{"compound": "LuNi₂Tl", "space_group": "Fm3̄m", "method": "DFT (r2SCAN)", "density [g/cm³]": 12.59, "energy above competing phases [meV/atom]": 150, "cohesive energy [eV/atom]": 4.13, "states at Fermi level [per eV per atom]": 0.57}
{"compound": "Yb₃S₂F₄", "space_group": "I4/mmm", "method": "DFT-PBE", "density [g/cm³]": 7.67, "energy above competing phases [meV/atom]": -97, "cohesive energy [eV/atom]": 4.79, "states at Fermi level [per eV per atom]": 1.97}
{"compound": "B2CS", "space_group": "P-4m2", "method": "DFT (r2SCAN)", "density [g/cm³]": 3.10, "cohesive energy [eV/atom]": 5.92}
{"compound": "Cs2IrBr6", "space_group": "Fm-3m", "method": "r2SCAN+rVV10", "density [g/cm³]": 5.34, "energy above competing phases [meV/atom]": -36, "cohesive energy [eV/atom]": 3.17, "states at Fermi level [per eV per atom]": 0.80}
{"compound": "CoCr2Se4", "space_group": "Fd-3m", "method": "DFT (r2SCAN)", "density [g/cm³]": 5.57, "energy above competing phases [meV/atom]": -29, "cohesive energy [eV/atom]": 3.83}
{"compound": "EuZn2P2", "space_group": "P-3m1", "method": "DFT (r2SCAN)", "density [g/cm³]": 5.82, "energy above competing phases [meV/atom]": -90, "cohesive energy [eV/atom]": 3.24, "states at Fermi level [per eV per atom]": 0.13}
{"compound": "Sm₃Bi", "space_group": "I4̄", "method": "DFT (r2SCAN)", "density [g/cm³]": 8.34, "states at Fermi level [per eV per atom]": 0.68}
{"compound": "Tl₃CdCl₅", "space_group": "I4/mcm", "method": "DFT-PBE", "density [g/cm³]": 5.29, "energy above competing phases [meV/atom]": 24, "cohesive energy [eV/atom]": 2.61}
{"compound": "BaPb₂O₄", "space_group": "C2/m", "method": "DFT (r2SCAN)", "density [g/cm³]": 8.26, "energy above competing phases [meV/atom]": 93, "cohesive energy [eV/atom]": 4.35}
{"compound": "TlSbSe2", "space_group": "P21/m", "method": "r2SCAN+rVV10", "density [g/cm³]": 7.18, "energy above competing phases [meV/atom]": -23, "cohesive energy [eV/atom]": 3.03}
{"compound": "Cs₃Sn₂HO₃", "space_group": "P3̄m1", "method": "vdW-DF3-opt2", "density [g/cm³]": 4.46, "energy above competing phases [meV/atom]": 115}
{"compound": "Cr₂SiO₄", "space_group": "Fddd", "method": "PBE+U", "density [g/cm³]": 4.00}